{"formula": "3C-SiC", "sg": "F-43m", "case": "Er on C's site, charge +3, Er relaxed off the site, like an interstitial beside a vacancy, no free-carrier scattering, 1e20 defects/cm³, 300 K, relaxation-time approximation", "xc": "r2SCAN + T-matrix and Boltzmann transport", "remark": "this method missed its lab check on dopants that give free carriers; the defect's scattering is probably a little low; may not be converged in the phonon mesh", "50% accumulation frequency of the lattice thermal conductivity [THz]": 4.5, "phonon MFP at 50% thermal conductivity accumulation [nm]": 120}
{"formula": "zinc-blende BP", "sg": "F-43m", "case": "Al on B's site, neutral, 1e20 defects/cm³, 300 K, relaxation-time approximation", "xc": "r2SCAN + T-matrix and Boltzmann transport", "remark": "this method missed its lab check", "50% accumulation frequency of the lattice thermal conductivity [THz]": 3.6, "phonon MFP at 50% thermal conductivity accumulation [nm]": 790}
{"formula": "α-alumina", "sg": "R3̄c", "case": "Zn interstitial, +2 charge state, 1 × 10²⁰ defects per cm³, at 300 K within the relaxation time approximation, excluding scattering by free carriers", "xc": "r2SCAN + T-matrix and Boltzmann transport", "remark": "this method missed its lab check on dopants that give free carriers; the defect's scattering is probably a little low", "50% accumulation frequency of the lattice thermal conductivity [THz]": 3.9, "phonon MFP at 50% thermal conductivity accumulation [nm]": 56}
{"formula": "MgO", "sg": "Fm-3m", "case": "C on O's site, charge -2, no free-carrier scattering, 1e20 defects/cm³, 300 K, relaxation-time approximation", "xc": "PBEsol (partly with r2SCAN force constants) + T-matrix and Boltzmann transport", "remark": "the same calculation in r2SCAN missed its lab check on dopants that give free carriers; the defect's scattering is probably a little low", "50% accumulation frequency of the lattice thermal conductivity [THz]": 5.8, "phonon MFP at 50% thermal conductivity accumulation [nm]": 40}
{"formula": "beta-Ga2O3", "sg": "C2/m", "case": "vacancy on Ga's site, tetrahedral Ga site, charge -3, no free-carrier scattering, 1e20 defects/cm³, 300 K, relaxation-time approximation", "xc": "PBEsol (partly with r2SCAN force constants) + T-matrix and Boltzmann transport", "remark": "the same calculation in r2SCAN missed its lab check on dopants that give free carriers; the defect's scattering is probably a little low; the change in the bonds probably reaches beyond the atoms calculated; a lower structure may have been missed; this charge state may not be the stable one", "50% accumulation frequency of the lattice thermal conductivity [THz]": 1.9, "phonon MFP at 50% thermal conductivity accumulation [nm]": 70}
{"formula": "zinc-blende GaAs", "sg": "F-43m", "case": "vacancy on Ga's site, charge -3, no free-carrier scattering, 1e20 defects/cm³, 300 K, relaxation-time approximation", "xc": "PBEsol (partly with r2SCAN force constants) + T-matrix and Boltzmann transport", "remark": "the same calculation in r2SCAN missed its lab check on dopants that give free carriers; the defect's scattering is probably a little low; the change in the bonds probably reaches beyond the atoms calculated; from a small supercell, whose images affect the defect strongly; a lower structure may have been missed; this charge state may not be the stable one", "50% accumulation frequency of the lattice thermal conductivity [THz]": 1.0, "phonon MFP at 50% thermal conductivity accumulation [nm]": 270}
{"formula": "ZnInGaO4", "sg": "R3m", "case": "Sc on In's site, ordered model, neutral, 1e20 defects/cm³, 300 K, relaxation-time approximation", "xc": "r2SCAN + T-matrix and Boltzmann transport", "remark": "this method missed its lab check; the real, disordered material conducts heat much less well", "50% accumulation frequency of the lattice thermal conductivity [THz]": 1.7, "phonon MFP at 50% thermal conductivity accumulation [nm]": 190}
{"formula": "hexagonal gallium nitride", "case": "Mg interstitial, +2 charge state, 1 × 10²⁰ defects per cm³, at 300 K within the relaxation time approximation, excluding scattering by free carriers", "xc": "PBEsol (partly with r2SCAN force constants) + T-matrix and Boltzmann transport", "remark": "the same calculation in r2SCAN missed its lab check on dopants that give free carriers; the defect's scattering is probably a little low", "50% accumulation frequency of the lattice thermal conductivity [THz]": 2.0, "phonon MFP at 50% thermal conductivity accumulation [nm]": 1200}
{"formula": "baddeleyite-type hafnium oxide", "case": "Al dopant on a Hf site, +1 charge state, 1 × 10²⁰ defects per cm³, at 300 K within the relaxation time approximation, excluding scattering by free carriers", "xc": "PBEsol (partly with r2SCAN force constants) + T-matrix and Boltzmann transport", "remark": "the same calculation in r2SCAN missed its lab check on dopants that give free carriers; the defect's scattering is probably a little low; the host's anharmonic force constants fit less well than usual; rough, as a distortion around the defect is nearly unstable", "50% accumulation frequency of the lattice thermal conductivity [THz]": 2.3, "phonon MFP at 50% thermal conductivity accumulation [nm]": 21}
{"formula": "zincblende aluminum phosphide", "case": "B dopant on an Al site, BTE-RTA at 300 K, neutral defect density of 1e20 cm^-3", "xc": "HSE06 (partly with r2SCAN force constants) + T-matrix and Boltzmann transport", "remark": "the same calculation in r2SCAN missed its lab check", "50% accumulation frequency of the lattice thermal conductivity [THz]": 2.4, "phonon MFP at 50% thermal conductivity accumulation [nm]": 380}
{"formula": "cubic diamond (carbon)", "case": "Mo at a substitutional site, charge state +1, 1 unpaired electron, free-carrier scattering neglected, defect concentration 1 × 10²⁰ cm⁻³, T = 300 K, RTA", "xc": "r2SCAN + T-matrix and Boltzmann transport", "remark": "this method missed its lab check on dopants that give free carriers; leaves out scattering by the defect's spin or reorientation; rough, as its electronic state depends on the k-points", "50% accumulation frequency of the lattice thermal conductivity [THz]": 13, "phonon MFP at 50% thermal conductivity accumulation [nm]": 94}
{"formula": "diamond cubic Si", "sg": "Fd-3m", "case": "Hf on Si's site, neutral, Hf relaxed off the site, 1e20 defects/cm³, 300 K, relaxation-time approximation", "xc": "PBEsol (partly with r2SCAN force constants) + T-matrix and Boltzmann transport", "remark": "the same calculation in r2SCAN missed its lab check; from a small supercell, whose images affect the defect strongly", "50% accumulation frequency of the lattice thermal conductivity [THz]": 1.0, "phonon MFP at 50% thermal conductivity accumulation [nm]": 980}